First-principles data

formula; space group; case; functional; remark; result
cubic K₂SiF₆; -; +2% isotropic strain within the (001) plane; r²SCAN; -; "energy relative to the unstrained cell 1.401 meV/atom; mean in-plane stress, positive in tension 0.757 GPa"
4H-ZnS; P6₃mc, no. 186; +2.4% isotropic strain within the (0001) plane; PBEsol; -; "energy relative to the unstrained cell 9.769 meV/atom; mean in-plane stress, positive in tension 3.571 GPa"
NbAs; I4₁md, no. 109; +3.6% [001] uniaxial strain; SevenNet-l3i5 (machine-learned potential); -; "energy relative to the unstrained cell 7.755 meV/atom; uniaxial stress, positive in tension 3.791 GPa"
Ni₂AuAg; Pmm2, no. 25; -2% [100] uniaxial strain; MACE-MPA-0 (machine-learned potential); -; "energy relative to the unstrained cell 2.690 meV/atom; uniaxial stress, positive in tension -3.118 GPa"
LuYO3; P3m1; -1% uniaxial strain along [11-20]; PET-OMat-S (machine-learned potential); -; "energy relative to the unstrained cell 0.169 meV/atom; uniaxial stress, positive in tension -0.363 GPa"
Sn5SbAs6; Cm; +1% biaxial strain in the (100) plane; PET-OMAD-S (machine-learned potential); -; "energy relative to the unstrained cell 1.003 meV/atom; mean in-plane stress, positive in tension 0.649 GPa"
BaLa₂ZrO₆; P2₁/c, no. 14; -1% [010] uniaxial strain; PBEsol; -; "energy relative to the unstrained cell 0.293 meV/atom; uniaxial stress, positive in tension -0.539 GPa"
RhCoAs; Pnma, no. 62; +2.4% [010] uniaxial strain; MACE-MPA-0 (machine-learned potential); -; "energy relative to the unstrained cell 4.239 meV/atom; uniaxial stress, positive in tension 4.341 GPa"
ordered Ga₀.₅Al₀.₅N; Cm, no. 8; (100) biaxial strain, ε_∥ = -3.6%, ε_⊥ = 0; CHGNet 0.3.0 (machine-learned potential); -; "energy relative to the unstrained cell 42.68 meV/atom; mean in-plane stress, positive in tension -17.56 GPa"
KO₃Br; R3m, no. 160; (0001) biaxial strain, ε_∥ = -3%, ε_⊥ = 0; CHGNet 0.3.0 (machine-learned potential); -; "energy relative to the unstrained cell 5.681 meV/atom; mean in-plane stress, positive in tension -1.659 GPa"
zinc-blende InSb; F-43m; -1% uniaxial strain along [001]; PBE; -; "energy relative to the unstrained cell 0.449 meV/atom; uniaxial stress, positive in tension -0.328 GPa"
TaW; Cmmm, no. 65; +1.2% isotropic strain within the (001) plane; EAM (force field); -; "energy relative to the unstrained cell 6.066 meV/atom; mean in-plane stress, positive in tension 4.720 GPa"
ordered BaZr₀.₅Ti₀.₅O₃; P4/mmm, no. 123; -0.75% isotropic strain within the (001) plane; PBE; -; "energy relative to the unstrained cell 1.775 meV/atom; mean in-plane stress, positive in tension -2.534 GPa"
wurtzite GaN; -; -1.2% isotropic strain within the (112̄0) plane; PBEsol; -; energy relative to the unstrained cell 4.616 meV/atom
Li₂GeS₃; Cc, no. 9; applied [001]–[010] shear of +1.12%; LDA; doubtful: it includes the strain energy of another functional's geometry; energy relative to the unstrained cell 0.114 meV/atom
2H-WSe₂; P6₃/mmc, no. 194; +1% isotropic strain within the (0001) plane; PBE+D3(BJ); -; "energy relative to the unstrained cell 2.733 meV/atom; mean in-plane stress, positive in tension 2.243 GPa"
Si₆Ge₃CSn₂; P1, no. 1; (010) biaxial strain, ε_∥ = +3%, ε_⊥ = 0; PET-MAD-S 1.6 (machine-learned potential); -; "energy relative to the unstrained cell 21.74 meV/atom; mean in-plane stress, positive in tension 5.243 GPa"
AgAlPt₃O₈; R3m, no. 160; +2% isotropic strain within the (0001) plane; PBEsol; -; "energy relative to the unstrained cell 8.353 meV/atom; mean in-plane stress, positive in tension 5.884 GPa"
BaAg2Pb; R-3m; -1% uniaxial strain along [0001]; PBEsol; doubtful; energy relative to the unstrained cell 0.344 meV/atom
ordered Hf₀.₄Ti₀.₆N; Immm, no. 71; +3% isotropic strain within the (010) plane; PBEsol; doubtful; energy relative to the unstrained cell 34.58 meV/atom
TiCrAlC; P3̄m1, no. 164; -2% isotropic strain within the (0001) plane; PET-MAD-S 1.6 (machine-learned potential); -; "energy relative to the unstrained cell 8.281 meV/atom; mean in-plane stress, positive in tension -5.818 GPa"
GeSiC; Imm2, no. 44; -2% isotropic strain within the (001) plane; PET-OMat-S (machine-learned potential); -; "energy relative to the unstrained cell 6.824 meV/atom; mean in-plane stress, positive in tension -3.752 GPa"
Cd2ZnTe3; I-4m2; -1% uniaxial strain along [001]; bond-order (force field); -; "energy relative to the unstrained cell 0.333 meV/atom; uniaxial stress, positive in tension -0.334 GPa"
GeSnS3Se; P3m1; -4.5% biaxial strain in the (0001) plane, other dimensions held; LDA; -; "energy relative to the unstrained cell 52.01 meV/atom; mean in-plane stress, positive in tension -9.636 GPa"
SbSeI; Pnma, no. 62; -0.5% [100] uniaxial strain; PBE+D3(BJ); -; "energy relative to the unstrained cell 0.075 meV/atom; uniaxial stress, positive in tension -0.139 GPa"
CsTlTiF6; P3m1; -1% uniaxial strain along [11-20]; PBEsol; -; "energy relative to the unstrained cell 0.184 meV/atom; uniaxial stress, positive in tension -0.238 GPa"
double perovskite Cs₂KInF₆; -; applied [110]–[001] shear of +1.5%; LDA; -; "energy relative to the unstrained cell 0.201 meV/atom; shear stress 0.224 GPa"
ordered CsSnCl₁.₅Br₁.₅; Pmm2, no. 25; -2.4% isotropic strain within the (001) plane; PET-OMAD-S (machine-learned potential); -; "energy relative to the unstrained cell 5.055 meV/atom; mean in-plane stress, positive in tension -0.956 GPa"
LiSbS₂; C2/c, no. 15; +0.8% [010] uniaxial strain; PBEsol; -; "energy relative to the unstrained cell 0.170 meV/atom; uniaxial stress, positive in tension 0.473 GPa"
FeNi4; C2/m; +0.8% uniaxial strain along [100]; CHGNet 0.3.0 (machine-learned potential); -; "energy relative to the unstrained cell 0.283 meV/atom; uniaxial stress, positive in tension 1.121 GPa"
Sc₂InN₃; I4/mmm, no. 139; -0.75% [001] uniaxial strain; SevenNet-0 (machine-learned potential); -; "energy relative to the unstrained cell 0.536 meV/atom; uniaxial stress, positive in tension -1.928 GPa"
CuBiOTe; P4/nmm, no. 129; +1% isotropic strain within the (001) plane; MS2; -; "energy relative to the unstrained cell 1.562 meV/atom; mean in-plane stress, positive in tension 1.270 GPa"